Simulation summary

compound	symmetry	system	theory	remark	result
aqueous equilibrium [Sb(OH)3] + Br⁻ + H⁺ ⇌ [SbBr(OH)2(H2O)]	-	-	ωB97M-V/SMD//B3LYP-D4 with no outer waters and a literature proton hydration energy	not checked against measurements, and ωB97M-V/SMD's mean absolute error on binding constants is 9.3 log units	log K value for the reaction at 25 °C 2.3; ΔG° of reaction at 25 °C -13.2 kJ/mol
hexagonal lanthana	-	(F$_{\mathrm{O}}$–V$_{\mathrm{O}}$) defect complex, charge -2, spin 3/2, on the O site with 6 La at a mean 2.73 Å and the O site with 4 La at a mean 2.39 Å, about Cs symmetry, nucleus: O with 4 La at 2.30 to 2.43 Å, 2.43 Å from the atom with the most spin, mean of 2 alike	DD-PBE0 on HSE06 geometries	the ground state is unsure	a$_{iso}$(¹⁷O) -1.06 MHz; ¹⁷O anisotropic HFCC A$_{aniso}$ (A∥ = A$_{iso}$ + 2A_aniso) 1.04 MHz; ¹⁷O quadrupole coupling constant -1.22 MHz; atomic spin population (Voronoi partitioning) 0.124 electrons
AlH3(N(CH3)3) adsorbed on Mo(110) precovered with 2.3 (Cp) per nm²	-	surface cell area 1.75 nm²	rev-vdW-DF2	it may split as it lands	net adsorbate charge (Bader partitioning of the electron density) -0.03 e; ΔΦ$_{ads}$ -0.70 eV; ω$_{max}$ of the adsorbate (harmonic) 3046 cm-1
gas-phase ion-pair formation e⁻ + CoCp(CO)(NCMe) → CoCp(CO)⁻ + MeCN⁺ + e⁻	-	NCMe: acetonitrile	B2GP-PLYP-D3(BJ)//ωB97X-D3(BJ)	not checked against measurements; the double hybrid and the other functionals disagree; a ground state's spin is unsure	thermochemical threshold at 0 K 12.97 eV
(101)-oriented alpha-cristobalite SiO$_{2}$ with a silanol number of 4.9 OH/nm2 (all single silanols)	-	reaction Si-O-H* + SiH(NMe2)3 → Si-O-SiH(NMe2)2* + HNMe2 (next cycle's ligand exchange; following O-H* + SiCl4 → O-SiCl3* + HCl and then O-SiCl3* + H2O → O-SiCl2(OH)* + HCl and then O-SiCl2(OH)* + H2O → O-SiCl(OH)2* + HCl and then O-SiCl(OH)2* + H2O → O-Si(OH)3* + HCl; the grafted Si is bonded to one O of the surface), 1.63 nm² supercell	r²SCAN+rVV10	-	ΔZPE (adsorbed reactants → transition state) 0.02 eV; zero-point energy of the transition state relative to that of the isolated reactants 0.05 eV; ZPE correction to the pre-reaction adsorption energy 0.03 eV; vibrational zero-point energy of the separated products relative to the separated reactants -0.01 eV
β-gallium(III) oxide	-	Pd$_{\mathrm{Ga}}$, charge 0, spin 1/2, on the Ga site with 6 O at a mean 2.00 Å, about C1 symmetry, nucleus: O with 2 Ga at 1.83 to 1.84 Å and 1 Pd at 2.00 Å, 2.0 Å from the atom with the most spin	PBEsol on HSE06 geometries	-	a$_{iso}$(¹⁷O) -13.7 MHz; ¹⁷O anisotropic HFCC A$_{aniso}$ (A∥ = A$_{iso}$ + 2A_aniso) -1.97 MHz; ¹⁷O quadrupole coupling constant 8.14 MHz; atomic spin population (Voronoi partitioning) 0.009 electrons
orthorhombic hafnia	Pca2$_{1}$	Mn$_{\mathrm{i}}$	DFT (r2SCAN)	-	minimum Mn–O interatomic distance in charge state +4 1.86 Å; minimum Mn–O interatomic distance in charge state +3 1.89 Å; minimum Mn–O interatomic distance in charge state +2 1.90 Å; minimum Mn–O interatomic distance in charge state -1 1.97 Å; minimum Mn–O interatomic distance in charge state -2 1.95 Å; minimum Mn–O interatomic distance in charge state -3 1.94 Å
orthorhombic Hf0.5Zr0.5O2 between TiN(111) electrodes with 5.6 more O per nm²	-	O atom (bonded to 1 Ti at 1.92 Å and 2 Zr at 2.00 to 2.06 Å; 2.5 Å from the defect's centre; 1.9 Å into the orthorhombic Hf0.5Zr0.5O2 from the electrode's outer plane that the polarization points away from) at interstitial N (1.4 Å outside the electrode's outer plane that the polarization points away from) in a stack	r²SCAN ΔSCF	atoms' shifts narrowly missed their lab check; one small model of the interface; the oxide has a head-to-head domain wall; includes a wider rearrangement of the stack; atoms move off their sites; the shift's zero is unsure by a few tenths of an eV	oxygen 1s binding-energy shift relative to the mean line of defect-free orthorhombic Hf$_{0.5}$Zr$_{0.5}$O$_{2}$ atoms 3 to 5.5 Å from the metal -1.71 eV